Within ωB97M-V//r2SCAN+rVV10, the etch step (*O)Si(CH3)3 + HF(g) + MeOH(g) → (*O)SiF(CH3)2 + CH3OH(g) + CH4(g) (HF replacing CH3, with MeOH as the proton's relay) on (101) surface of α-cristobalite SiO2 bearing 2.4 trimethylsiloxy and 2.4 OH groups per nm² (1.63 nm² cell) (remark: not checked against measurements) is found to have a co-adsorption energy of both molecules before reaction (negative if bound) of -1.24 eV, an energy of the separated products relative to the separated reactants of -1.75 eV, an energy of reaction at the most favorable site found, from isolated reactants to desorbed products of -1.92 eV and a ΔE from separated reactants to adsorbed products, prior to desorption of -2.69 eV.